{"compound": "orthorhombic Ba5Sr3Ca2Zn2", "space_group": "Imm2", "method": "MS-B86bl", "remark": "doubtful: it includes the strain energy of another functional's geometry", "energy of mixing from Ba4CaZn and Sr4CaZn in the P4/mmm structure [meV/atom]": -2.670}
{"compound": "BaSr3CaZn", "space_group": "I4/mmm", "method": "MS-B86bl", "remark": "doubtful: it includes the strain energy of another functional's geometry", "energy of mixing from Ba4CaZn and Sr4CaZn in the P4/mmm structure [meV/atom]": -9.655}